According to DFT-PBE, C₃GeSn₄ (P-43m, #215) has a cell parameter a of 5.373 Å. At the DFT-r2SCAN level, the Ge_Al defect in B2 AlIr (Pm-3m, #221) (doped with 6.25% germanium) shows a cell parameter a of 2.998 Å, an average distance from the dopant site to its 8 nearest neighbors of 2.583 Å and an atomic volume change ΔΩ/Ω0 of 0.481 %.